{"formula": "pristine tungsten (110) substrate", "case": "surface W atom (bonded to 10 W, and to 2 C of the adsorbate; level with the adsorbate-free surface's top heavy atom) beside intact adsorbed W(CO)6, coverage 0.88 per nm²", "xc": "RPBE ΔSCF on r²SCAN+rVV10 geometries", "remark": "its lab check passed, but had no case like this; partly dissociated, with a bond stretched by over 18%; at best metastable, as a reacted form is lower", "core-level W 4f7/2 binding energy (from the Fermi level, calibrated to one measured line) [eV]": 31.08, "core-level W 4f7/2 binding-energy shift (relative to the substrate's own line) [eV]": -0.31}